{"compound": "HfSi₃O₈", "space_group": "Immm", "method": "SevenNet-l3i5 (machine-learned potential)", "remark": "doubtful: the cell and its end members may not have kept one structure", "ΔE_mix vs. P42/mnm HfO₂ and P42/mnm SiO₂ [meV atom⁻¹]": 150.2}